DFT results

formula & symmetry & method & result \\
\hline
GaAgHf$_4$ & I422 & PET-MAD-S 1.6 (machine-learned potential) & elastic constant C44 67.67 GPa; Poisson's ratio (Hill average) 0.318; longitudinal speed of sound in a polycrystal 3.717 km/s; transverse speed of sound in a polycrystal 1.921 km/s; elastic Debye temperature 234.8 K \\
ZnHg$_4$S$_4$Se & R3m & LDA & formation energy -0.5 eV per atom \\